Calculated properties

formula  symmetry  system  method  remark  result  expt.
Nb2AsP(010)  Pc, #7  thickness t = 4.8 Å  DFT-PBE  -  work function Φ 4.78 eV  -
HfTiSi2C4(11-20)  P3m1, #156  thickness t = 8.1 Å  DFT-PBE  -  mean nearest-neighbour (NN) spacing 1.907 angstrom; vertical distance between the film's topmost and bottommost nuclei 6.987 angstrom; minimum interatomic distance 1.785 angstrom  -
SnSe2  -  neutral missing Se atom (v_Se) in a sheet, supercell of 36 atoms  DFT-PBEsol  doubtful  total spin magnetic moment of the cell 0.385 μB; highest spin moment of any atom 0.012 μB  -
zinc-blende CdS  F-43m  (110) surface, 6.2 Å film  PW91  -  ionisation energy 5.90 eV  CdS (phase not stated): ionisation energy = 6.7 eV (single crystal, (110) face, 1x1 surface)
Mg2Ge3O8  C2/m, #12  -  DFT-PBEsol  -  m_h* (harmonic average over directions) 2.697 mₑ  -
In2SeS  R3m, #160  free-standing 2D crystal, 2L  rVV10  -  m_h* (harmonic average over directions) 2.533 mₑ  -
TiMoC  P3m1, #156  -  DFT-PBE  -  mean density of states in a window of roughly ±0.4 eV centred on E_F 0.594 states/eV per atom  -
CuPt-ordered In2AsSb  R3m  (11-20) surface, 4.5 Å film  DFT (r2SCAN)  -  ionisation energy 5.14 eV  -
rock-salt HfC(001)  Fm-3m, #225  thickness t = 11.5 Å  DFT-PBEsol  -  work function Φ 4.27 eV  HfC (Fm-3m): work function = 3.4 eV
rhombohedral BiAlO3  -  -  DFT (LDA)  -  electron band mass 0.41 mₑ  -
B2 RuAl(110)  -  thickness t = 10.5 Å  DFT-PBEsol  -  mean nearest-neighbour (NN) spacing 2.568 angstrom; vertical distance between the film's topmost and bottommost nuclei 8.410 angstrom; minimum interatomic distance 2.560 angstrom  -
YSc2Al3N6  Cm, #8  neutral missing N atom (v_N) (site 1 of 6), supercell of 24 atoms  DFT-PBE  -  calculated highest occupied to lowest unoccupied eigenvalue gap 0.000 eV  -
CuAuSn  -  slab cut parallel to the (001) plane, ~13 Å slab cut parallel to {001} of the tetragonal parent structure, with Sb occupying the outermost Sn sites  DFT-PBE  -  work function Φ 4.63 eV  -
TiSn3O8  C222, #21  -  rigid-ion Morse (force field)  -  Debye temperature Θ_D from the average sound velocity 494.9 K  -
Na2Li2TaNb3O12  R3, #146  -  DFT (LDA)  -  B_0 121 GPa  -
Ta2VN3  P3, #143  neutral missing vanadium atom (Va_V) (6-fold site), supercell of 36 atoms  DFT (r2SCAN)  -  mean density of states in a window of roughly ±0.4 eV centred on E_F 0.212 states/eV per atom  -